rev-vdW-DF2//r²SCAN+rVV10 predicts that iPrOH adsorbed on bare α-quartz SiO2(0001), closed by siloxane bridges (undissociated, 0.70 molecules/nm²) (remark: not checked against measurements) has an E_slab+ads − E_slab − E_ads,free of -0.29 eV.

r²SCAN+rVV10//rev-vdW-DF2 predicts that HCHO adsorbed on Si-terminated C54-TiSi2(111) (remark: the same calculation in rev-vdW-DF2 missed its lab check) has a chemisorption or physisorption energy (negative if bound) of -1.73 eV and a formation energy relative to CH4(g), H2O(g) and H2(g) of 0.88 eV.

r²SCAN+rVV10//rev-vdW-DF2 predicts that O2 adsorbed on Ru(10-15) precovered with 5.9 C2H5 per nm² (1.35 nm² cell) (remark: the same calculation in rev-vdW-DF2 missed its lab check on clean surfaces; it may split as it lands; the layer has a lower arrangement that the search missed; the search may have missed a lower arrangement of the layer) has a chemisorption or physisorption energy (negative if bound) of -2.09 eV.

RPBE//rev-vdW-DF2 predicts that H2 adsorbed on Si-terminated CoSi2(111) precovered with 13.5 Si per nm² (1.12 nm² cell) (remark: the same calculation in rev-vdW-DF2 missed its lab check on clean surfaces) has a chemisorption or physisorption energy (negative if bound) of 0.02 eV and a ΔΔE_ads vs. clean surface (positive = weaker binding) of 0.01 eV.

rev-vdW-DF2//r²SCAN+rVV10 gives NH2 adsorbed on bare anatase TiO2(101) (coverage 0.86 per nm², intact) (remark: not checked against measurements) an E_slab+ads − E_slab − E_ads,free of -1.02 eV.

RPBE-D3//r²SCAN+rVV10 gives CH4 adsorbed on an amorphous Si3N4 surface carrying 4.3 NH2 and 4.3 NH groups per nm² (undissociated, 0.86 molecules/nm²) (remark: not checked against measurements; one small patch, and a learned potential made the glass; the surface is metastable, as it has a lower form) an E_slab+ads − E_slab − E_ads,free of -0.21 eV.

ωB97M-V//r²SCAN+rVV10 gives HI on OH/H-terminated Si(100)-(2×1), one of each per dimer, with the OH groups all on one side of the dimer row (undissociated, 0.85 molecules/nm²) (remark: not checked against measurements; at best metastable, as a reacted form is lower in r2SCAN+rVV10) an E_slab+ads − E_slab − E_ads,free of -0.32 eV.

RPBE//rev-vdW-DF2 gives SiH4 on the Si/Ti-terminated (0001) surface of Ti5Si3 (remark: the same calculation in rev-vdW-DF2 missed its lab check; its magnetic state may differ from rev-vdW-DF2's; the program warned about an electronic state) a chemisorption or physisorption energy (negative if bound) of -1.66 eV.

RPBE-D3//r²SCAN+rVV10 gives H2S on OH/H-terminated Ge(100)-(2×1), one of each per dimer, with the OH groups all on one side of the dimer row (undissociated, 0.78 molecules/nm²) (remark: not checked against measurements) an E_slab+ads − E_slab − E_ads,free of -0.42 eV.

ωB97M-V//r²SCAN+rVV10 predicts that BuNH2 adsorbed on hydroxylated monoclinic HfO2(-111), with 2.3 terminal OH and 2.3 bridging OH per nm² (undissociated, 0.76 molecules/nm²) (remark: not checked against measurements) has an E_slab+ads − E_slab − E_ads,free of -1.83 eV.

vdW-DF2 gives HCOOH adsorbed on bare NiSi(010), in the setting Pnma, whose b is the shortest axis (coverage 0.89 per nm², intact) (remark: not checked against measurements; the thin slab distorts; the surface is metastable, as it has a lower form) an E_slab+ads − E_slab − E_ads,free of -1.05 eV.

rev-vdW-DF2//r²SCAN+rVV10 gives atomic F adsorbed on fluorinated monoclinic ZrO2(-111), with 18.0 F per nm² (adsorbate loading of 0.75 per nm²) (remark: not checked against measurements; the surface is metastable, as it has a lower form; a bond of the surface opens) an E_slab+ads − E_slab − E_ads,free of -2.29 eV and an adsorption energy E_ads, with ½ E(F2) as the adsorbate reference of -1.11 eV.

rev-vdW-DF2 predicts that CuCl adsorbed on Al-terminated θ-CuAl2(001) precovered with 8.2 Cl per nm² (1.46 nm² cell) (remark: this method missed its lab check on clean surfaces; the surface itself rearranges; an adsorbed state may be short-lived; it may split as it lands) has a chemisorption or physisorption energy (negative if bound) of -1.84 eV and a ΔΔE_ads vs. clean surface (positive = weaker binding) of 1.49 eV.

r²SCAN+rVV10//rev-vdW-DF2 gives RhCl(CO)2 on CO/Rh(111) at a precoverage of 7.9 CO/nm² (surface cell area 1.01 nm²) (remark: the same calculation in rev-vdW-DF2 missed its lab check on clean surfaces; an adsorbed state may be short-lived; the slab's lower magnetic state isn't used) a chemisorption or physisorption energy (negative if bound) of -2.87 eV and a ΔΔE_ads vs. clean surface (positive = weaker binding) of 1.27 eV.

optB88-vdW//rev-vdW-DF2 gives MoCl5 adsorbed on the Mo(110) surface precovered with 10.7 × 10^14 H atoms/cm² (surface cell area 1.12 nm²) (remark: the same calculation in rev-vdW-DF2 missed its lab check on clean surfaces; the layer rearranges into a higher form than its reference, and a lower one may exist; an adsorbed state may be short-lived; it may split as it lands; a ligand has nearly left the adsorbed molecule) a chemisorption or physisorption energy (negative if bound) of -4.64 eV and a ΔΔE_ads vs. clean surface (positive = weaker binding) of 1.53 eV.

rev-vdW-DF2//r²SCAN+rVV10 gives N,N'-diisopropylacetamidine adsorbed on hydroxylated α-Al2O3(0001), with 15.3 bridging OH per nm² (undissociated, 0.73 molecules/nm²) (remark: not checked against measurements) an E_slab+ads − E_slab − E_ads,free of -0.79 eV.